Crystal & Symmetry & System & Functional & Remark & Result & measured \\
\hline
Mn2Au3 & I4/mmm & - & optB88-vdW & doubtful: it includes the strain energy of another functional's geometry & E$_f$ -0.04 eV per atom & - \\
C10H10Fe & P21/c & at 4 GPa & HSE06+D3 & - & cell length a 5.329 Å; cell parameter along the b axis 7.662 Å; lattice parameter c 9.278 Å; density ρ 1.954 g/cc; average nearest-neighbor distance 1.120 Å; smallest first-neighbour distance of iron 2.025 Å & - \\
CuAl2-type iron digermanide & - & - & r²SCAN & - & DOS spin polarization near E$_F$ -8.19 %; maximum spin magnetic moment on a single atom 1.965 μ_B & ordered moment = 1 μB (for Fe, 4.2 K, approximate) \\
Sn$_8$Au$_2$Ag$_3$Co & No. 6 & - & r²SCAN & - & cell volume per atom 22.8 Å³ per atom & - \\